Simulation summary

## ordered Cs$_{1.5}$Rb$_{0.5}$AuP (Pm), +1.5% biaxial strain parallel to (001)
LDA results
calculated direct gap E$_{g}$,dir: 0.721 eV

## potassium aluminum thallium telluride (K$_{2}$AlTlTe$_{4}$) (I-42m)
r2SCAN results
average volume per atom: 34.4 Å3/atom